Calculated properties

Compound, Symmetry, System, Theory, N↑ − N↓ in the atom's Voronoi cell [electrons]
wurtzite AlN, P63mc, "Y on Al's site next to a vacancy of Al, charge 0, spin 3/2, about Cs symmetry, nucleus: Al with 4 N at 1.87 to 1.88 Å, 1.88 Å from the atom with the most spin, mean of 2 alike", DD-PBE0 on HSE06 geometries, 0.001
4H-SiC, -, "complex formed by a N interstitial defect and Si-site Ti, 4H polytype, charge 0, spin 1/2, on the quasi-cubic site of Si, about Cs symmetry, nucleus: Si with 4 C at 1.85 to 1.90 Å, 4.14 Å from the atom with the most spin, mean of 2 alike", DD-PBE0 on HSE06 geometries, 0.008